Relaxed structures from a DFT study of Ru(CO)4 adsorbed on Al/Ru-terminated RuAl(110)

They can include metastable forms and reference structures, such as a clean host or a free molecule. Learned potentials proposed many of the starting structures, and made any amorphous part.

A slab (Al32C4O4Ru33), relaxed in rev-vdW-DF2 with the first 32 atoms held:
73
Lattice="10.3674 0 0 -3.4558 9.7744 0 0 0 22.5" pbc="T T F"
Ru 0.864 1.222 6
Al 3.456 1.222 6
Ru 6.048 1.222 6
Al 8.639 1.222 6
Al 0 3.665 6
Ru 2.592 3.665 6
Al 5.184 3.665 6
Ru 7.776 3.665 6
Ru -0.864 6.109 6
Al 1.728 6.109 6
Ru 4.32 6.109 6
Al 6.912 6.109 6
Al -1.728 8.553 6
Ru 0.864 8.553 6
Al 3.456 8.553 6
Ru 6.048 8.553 6
Al 0 0 8.116
Ru 2.592 0 8.116
Al 5.184 0 8.116
Ru 7.776 0 8.116
Ru -0.864 2.444 8.116
Al 1.728 2.444 8.116
Ru 4.32 2.444 8.116
Al 6.912 2.444 8.116
Al -1.728 4.887 8.116
Ru 0.864 4.887 8.116
Al 3.456 4.887 8.116
Ru 6.048 4.887 8.116
Ru -2.592 7.331 8.116
Al 0 7.331 8.116
Ru 2.592 7.331 8.116
Al 5.184 7.331 8.116
Ru 0.849 1.227 10.237
Al 3.446 1.229 10.226
Ru 6.042 1.22 10.217
Al 8.646 1.218 10.241
Al 0.014 3.675 10.204
Ru 2.6 3.662 10.224
Al 5.179 3.669 10.2
Ru 7.775 3.671 10.217
Ru -0.865 6.118 10.196
Al 1.729 6.109 10.207
Ru 4.327 6.102 10.224
Al 6.901 6.117 10.227
Al 3.45 8.535 10.204
Al -1.736 8.557 10.218
Ru 0.854 8.551 10.196
Ru 6.037 8.565 10.237
Al 6.963 2.408 12.234
Ru 2.572 0.009 12.296
Al 5.137 0.021 12.29
Ru 0.832 4.932 12.284
Al 3.392 4.932 12.311
Al 8.603 4.924 12.291
Ru 2.539 7.346 12.285
Ru 7.76 7.346 12.297
Al -0.037 7.357 12.345
Al 10.354 0.009 12.376
Ru -0.807 2.49 12.441
Al 1.754 2.48 12.362
Al 5.159 7.294 12.362
Ru 4.296 9.705 12.441
Ru 4.305 2.504 12.455
Ru 5.984 4.88 12.456
C 7.098 0.441 14.094
C 8.859 2.937 14.093
Ru 6.115 3.004 14.433
C 4.167 2.529 14.452
C 5.9 4.997 14.453
O 6.652 0.877 15.116
O 8.299 3.212 15.115
O 3.461 2.364 15.393
O 5.806 5.715 15.394

A slab (Al32C4O4Ru33), relaxed in rev-vdW-DF2 with the first 32 atoms held:
73
Lattice="10.3674 0 0 -3.4558 9.7744 0 0 0 22.5" pbc="T T F"
Ru 0.864 1.222 6
Al 3.456 1.222 6
Ru 6.048 1.222 6
Al 8.639 1.222 6
Al 0 3.665 6
Ru 2.592 3.665 6
Al 5.184 3.665 6
Ru 7.776 3.665 6
Ru -0.864 6.109 6
Al 1.728 6.109 6
Ru 4.32 6.109 6
Al 6.912 6.109 6
Al -1.728 8.553 6
Ru 0.864 8.553 6
Al 3.456 8.553 6
Ru 6.048 8.553 6
Al 0 0 8.116
Ru 2.592 0 8.116
Al 5.184 0 8.116
Ru 7.776 0 8.116
Ru -0.864 2.444 8.116
Al 1.728 2.444 8.116
Ru 4.32 2.444 8.116
Al 6.912 2.444 8.116
Al -1.728 4.887 8.116
Ru 0.864 4.887 8.116
Al 3.456 4.887 8.116
Ru 6.048 4.887 8.116
Ru -2.592 7.331 8.116
Al 0 7.331 8.116
Ru 2.592 7.331 8.116
Al 5.184 7.331 8.116
Ru 0.883 1.217 10.229
Al 3.45 1.248 10.223
Ru 6.049 1.223 10.21
Al 8.656 1.224 10.179
Al -0.009 3.668 10.247
Ru 2.572 3.669 10.231
Al 5.18 3.682 10.179
Ru 7.769 3.656 10.21
Ru -0.874 6.095 10.18
Al 1.726 6.093 10.216
Ru 4.309 6.125 10.229
Al 6.917 6.101 10.247
Al -1.743 8.546 10.216
Ru 6.058 8.535 10.232
Ru 0.872 8.563 10.203
Al 3.482 8.556 10.223
Al 5.204 0.029 12.215
Al -0.023 7.298 12.153
Al 10.345 0.027 12.323
Ru 9.422 2.403 12.296
Al 1.627 2.477 12.335
Ru 6.036 4.796 12.296
Al 3.489 4.875 12.323
Al 8.638 4.885 12.33
Al 5.248 7.246 12.335
Ru 4.255 2.421 12.422
Al 6.872 2.388 12.371
Ru 0.89 4.933 12.413
Ru -2.557 7.37 12.412
Ru 4.321 9.707 12.422
Ru 2.557 0.011 12.472
Ru 2.614 7.302 12.473
C 3.681 1.153 13.812
C 3.315 8.744 13.812
C 1.312 6.57 13.912
C -1.155 8.314 13.911
Ru 0.845 8.526 14.235
O 1.123 5.571 14.612
O -2.034 7.804 14.611
O 3.9 0.823 14.981
O 2.931 8.84 14.98

A slab (Al32C4O4Ru33), relaxed in rev-vdW-DF2 with the first 32 atoms held:
73
Lattice="10.3674 0 0 -3.4558 9.7744 0 0 0 22.5" pbc="T T F"
Ru 0.864 1.222 6
Al 3.456 1.222 6
Ru 6.048 1.222 6
Al 8.639 1.222 6
Al 0 3.665 6
Ru 2.592 3.665 6
Al 5.184 3.665 6
Ru 7.776 3.665 6
Ru -0.864 6.109 6
Al 1.728 6.109 6
Ru 4.32 6.109 6
Al 6.912 6.109 6
Al -1.728 8.553 6
Ru 0.864 8.553 6
Al 3.456 8.553 6
Ru 6.048 8.553 6
Al 0 0 8.116
Ru 2.592 0 8.116
Al 5.184 0 8.116
Ru 7.776 0 8.116
Ru -0.864 2.444 8.116
Al 1.728 2.444 8.116
Ru 4.32 2.444 8.116
Al 6.912 2.444 8.116
Al -1.728 4.887 8.116
Ru 0.864 4.887 8.116
Al 3.456 4.887 8.116
Ru 6.048 4.887 8.116
Ru -2.592 7.331 8.116
Al 0 7.331 8.116
Ru 2.592 7.331 8.116
Al 5.184 7.331 8.116
Ru 0.871 1.233 10.203
Al 3.481 1.226 10.223
Ru 6.057 1.205 10.231
Al 8.624 1.215 10.216
Al -0.006 3.692 10.223
Ru 2.593 3.667 10.21
Al 5.2 3.669 10.179
Ru 7.795 3.661 10.229
Ru -0.884 6.113 10.231
Al 1.724 6.126 10.179
Ru 4.312 6.1 10.211
Al 6.902 6.111 10.247
Al -1.73 8.537 10.216
Al 3.461 8.546 10.247
Ru 6.038 8.539 10.18
Ru 0.853 8.57 10.229
Al 1.748 2.474 12.215
Al 6.888 9.743 12.152
Al 6.889 2.471 12.324
Ru 5.965 4.847 12.296
Al 8.537 4.921 12.335
Ru 2.58 7.241 12.295
Al 0.032 7.32 12.323
Al 5.182 7.329 12.33
Al 1.792 9.69 12.335
Ru 7.81 0.04 12.413
Ru 4.321 2.377 12.422
Al 3.416 4.832 12.371
Ru 0.799 4.867 12.422
Ru -2.567 7.378 12.413
Ru 9.468 2.456 12.473
Ru -0.843 9.747 12.473
C 3.317 1.413 13.812
C 0.225 3.598 13.812
C 9.213 0.983 13.911
C -2.144 9.016 13.912
Ru 0.844 1.196 14.235
O 8.332 0.476 14.613
O -2.332 8.016 14.611
O 2.933 1.512 14.98
O 0.442 3.267 14.981

A slab (Al32C4O4Ru33), relaxed in rev-vdW-DF2 with the first 32 atoms held:
73
Lattice="10.3674 0 0 -3.4558 9.7744 0 0 0 22.5" pbc="T T F"
Ru 0.864 1.222 6
Al 3.456 1.222 6
Ru 6.048 1.222 6
Al 8.639 1.222 6
Al 0 3.665 6
Ru 2.592 3.665 6
Al 5.184 3.665 6
Ru 7.776 3.665 6
Ru -0.864 6.109 6
Al 1.728 6.109 6
Ru 4.32 6.109 6
Al 6.912 6.109 6
Al -1.728 8.553 6
Ru 0.864 8.553 6
Al 3.456 8.553 6
Ru 6.048 8.553 6
Al 0 0 8.116
Ru 2.592 0 8.116
Al 5.184 0 8.116
Ru 7.776 0 8.116
Ru -0.864 2.444 8.116
Al 1.728 2.444 8.116
Ru 4.32 2.444 8.116
Al 6.912 2.444 8.116
Al -1.728 4.887 8.116
Ru 0.864 4.887 8.116
Al 3.456 4.887 8.116
Ru 6.048 4.887 8.116
Ru -2.592 7.331 8.116
Al 0 7.331 8.116
Ru 2.592 7.331 8.116
Al 5.184 7.331 8.116
Ru 0.862 1.228 10.207
Al 3.454 1.212 10.171
Ru 6.063 1.214 10.221
Al 8.644 1.217 10.245
Al 5.193 3.645 10.243
Ru 2.579 3.668 10.191
Ru 7.773 3.661 10.219
Ru -0.854 6.107 10.241
Al 1.71 6.12 10.234
Ru 4.314 6.107 10.191
Al 6.934 6.104 10.195
Ru 0.876 8.547 10.222
Al -1.72 8.557 10.214
Al 3.45 8.56 10.234
Ru 6.044 8.565 10.198
Al 0 3.673 10.253
Al 3.436 4.863 12.179
Al 5.229 7.314 12.19
Al 5.141 0.017 12.315
Ru 2.594 0.101 12.284
Ru -0.849 2.42 12.312
Al 6.957 2.412 12.313
Al 1.707 2.504 12.344
Al 8.652 4.845 12.338
Al -0.062 7.424 12.34
Al 6.92 9.741 12.341
Ru 4.324 2.447 12.425
Ru 6.018 4.84 12.39
Ru 0.888 4.964 12.42
Ru 7.748 7.252 12.445
Ru 4.285 9.734 12.405
Ru 2.525 7.393 12.51
C 4.927 3.772 13.751
C 2.296 5.831 13.881
C 3.903 8.141 13.902
C 6.999 7.032 14.13
Ru 4.248 6.188 14.238
O 1.422 5.338 14.61
O 4.116 9.159 14.579
O 4.777 4.146 14.923
O 6.387 6.807 15.129
